DFT results

With r2SCAN with HSE06 band edges, we obtain for a Si-for-O substitution (SiO) in orthorhombic HZO (Cmmm) (occupying the 4g lattice site, which has 1 hafnium and 2 zirconium nearest neighbours at 2.10 Å on average, grown to best favour this defect, with silicon and oxygen chemical potentials of -0.02 eV and -4.64 eV measured from their elemental values) (remark: the host itself is unstable; the chemical potentials are unsure; an unsure finite-size correction; not checked against measurements) a formation energy with Fermi level at valence band top (charge +5) of -13.38 eV.
With PBEsol, we obtain for the band of the rock of AsH2 bonded to Ge (mixed with the wag of AsH2 bonded to Ge; one mode per cell) at the reacting site after the step AsH3(g) → AsH2* + H* (at two bonded surface atoms (bare Ge and bare Ge)) on otherwise H-saturated Ge(110) surface (1.4 nm² supercell) (remark: not checked against measurements; the product may have lower forms) an infrared intensity (per cell, field normal to the surface) of 0.0 km/mol.
Calculations on Co on Hf's site in monoclinic HfO2 (P21/c) (net spin 5 μB at charge 0 and 4 μB at charge -1) with HISS (remark: the same atoms are lower as another defect; the host also self-traps holes; such barriers missed their lab check, and real ones can be far lower) yield a classical capture barrier from the configuration-coordinate curves (hole capture at charge -1) of 0.00 eV and a Marcus capture barrier (hole capture at charge -1) of 0.00 eV.
With ωB97M-V//PBE0-D3(BJ), we obtain for the gas-phase reaction Sn(CH2Ph)Cl3 → SnCl3 + CH2Ph a bond dissociation enthalpy at 298 K of 233.2 kJ/mol, a Gibbs energy of reaction at 298 K and 1 bar of 179 kJ/mol, a Gibbs energy of reaction at 500 K and 1 bar of 140 kJ/mol and a Gibbs energy of reaction at 700 K and 1 bar of 99 kJ/mol.
Calculations on the reaction CN* → C* + N* on Co(0001) with harmonic transition-state theory on r2SCAN+rVV10//rev-vdW-DF2 (remark: the same calculation in rev-vdW-DF2 missed its lab check on barriers) yield a log10 of the forward rate constant in s⁻¹ (200 °C) of -12.3, a log10 of the forward rate constant in s⁻¹ (300 °C) of -7.9, a log10 of the forward rate constant in s⁻¹ (400 °C) of -4.8 and a log10 of the backward rate constant in s⁻¹ (300 °C, per site at unit coverages) of 3.4.
With rev-vdW-DF2, we obtain for SiCl* on Si/Ti-terminated Ti5Si3(0001) (remark: the program warned about an electronic state) a shortest bond from adsorbate Si to surface Ti of 2.39 Å, a shortest bond from adsorbate Si to surface Si of 2.82 Å, a shortest bond from adsorbate Cl to surface Ti of 2.57 Å and a Si-Cl bond length within the adsorbate of 2.17 Å.
With r2SCAN+rVV10, we obtain for H2 adsorbed on methylated amorphous SiO2 (a model of SiOCH), with 2.8 Si-CH3 and 1.4 OH per nm², carrying the product of O-H* + Mo(NtBu)2(NMe2)2 → O-Mo(NtBu)2(NMe2)* + HNMe2 (1.45 nm² surface unit cell) (remark: not checked against measurements; one patch of a glass that a learned potential made; the reference surface relaxed to a lower form; the slab may have a lower form) a molecular adsorption energy (negative if bound) of -0.07 eV.
With CCSD(T)//ωB97X-D3(BJ), we obtain for the gas-phase dissociative electron attachment e⁻ + BeF2 → BeF⁻ + F (remark: not checked against measurements) a thermochemical threshold energy at 0 K of 6.17 eV.
With PBEsol ΔSCF on r2SCAN+rVV10 geometries, we obtain for a surface Zn atom (bonded to 3 O, and to N of the adsorbate; 0.2 Å above the adsorbate-free surface's top heavy atom) beside the adsorbed product of the step SiMe3(NMe2) → SiMe3* + NMe2* on bare wurtzite ZnO(10-10) surface (at a coverage of 0.75/nm²) (remark: its lab check passed, but had no case like this; its calibration, in a metal, may not carry over; the product may have lower forms) a core-level Zn 2p3/2 binding energy (from the vacuum level of the adsorbate-free surface, calibrated to one measured line) of 1026.75 eV.
With r2SCAN on r2SCAN+rVV10 geometries, we obtain for an F atom (bonded to Mo) of intact adsorbed MoF6 on bare, unpassivated (110) RuAl (at a coverage of 1.00/nm²) (remark: partly dissociated, with a bond stretched by over 18%; at best metastable, as a reacted form is lower) a Bader charge of F (ground state) of -0.57 e, a Bader charge of F (with the core hole, counting its charge) of 0.02 e and an adsorbate's gain of Bader electrons with the core hole (which overstates the charge transfer) of 0.82.
Calculations on the reaction Rh(Cp)* + O* → Rh(cyclo[CCHCHCHCH])* + OH* on Rh(211) with r2SCAN+rVV10//rev-vdW-DF2 (remark: the same calculation in rev-vdW-DF2 missed its lab check; the slab's lower magnetic state isn't used) yield an activation barrier from the separately adsorbed reactants of 1.24 eV.
With r2SCAN+rVV10, we obtain for the reaction Si-CH3 + HCl → Si-Cl + CH4 of one molecule with one Si-CH3 bond in methylated silica glass (SiCOH) with three Si atoms per methyl group (simulation cell Si30C10O55H30) (prior to the molecule's approach to one 1.83 Å bond taken as typical, where the attacked silicon bonds to 3 O and 1 C and the departing carbon to 3 H and 1 Si, making angles of 109°, 111° and 112° with the bond) (remark: the glass is a bond-switching model) a Bader charge of the attacked Si of 3.16 e and a Bader charge of the leaving C of -0.74 e.
Calculations on the gas-phase dissociative electron attachment e⁻ + GeH2(CF3) → GeH2⁻ + CF3 with ωB97M-V//ωB97X-D3(BJ) (remark: not checked against measurements) yield a thermochemical threshold energy at 0 K of 1.06 eV.
Calculations on a surface Ru atom (bonded to 9 Ru, and to O of the adsorbate; 1.2 Å below the adsorbate-free surface's top heavy atom) beside intact adsorbed tBuOH on Ru(0001) surface with a 1/4 ML p(2×2) oxygen adlayer in hcp hollow sites (at a coverage of 0.99/nm²) with RPBE ΔSCF on r2SCAN+rVV10 geometries (remark: its lab check passed, but had no case like this) yield a core-level Ru 3d5/2 binding energy (from the Fermi level, calibrated to one measured line) of 279.70 eV and a core-level Ru 3d5/2 binding-energy shift (relative to the substrate's own line) of -0.30 eV.
With HSE06, we obtain for extra O atom at an interstitial site near the SiO2/Si3N4 interface (3.2 Å inside a-Si3N4 from interface 1, Si coordination number 2 (q = 0) and 2 (q = -2)) (remark: one site in one model; shallow levels aren't counted; probably a metastable form) a stable charge with the Fermi level at the CBM of amorphous Si3N4 of -2 e.
With r2SCAN, we obtain for a Zn atom (bonded to 4 O; 3.78 Å from the defect) at an O vacancy holding one H (charge +1; as H on metal; the missing O was bonded to 2 In and 2 Zn; nearest metals Zn at 2.0 Å, In at 2.3 Å, Zn at 2.4 Å, In at 2.5 Å and Zn at 2.9 Å) in amorphous oxide with a metal composition of In:Ga:Zn = 5:1:6 (remark: such values missed their lab check; a learned potential made the glass) a quadrupole coupling C_Q of ⁶⁷Zn of -10.2 MHz and a field-gradient asymmetry η of 0.60.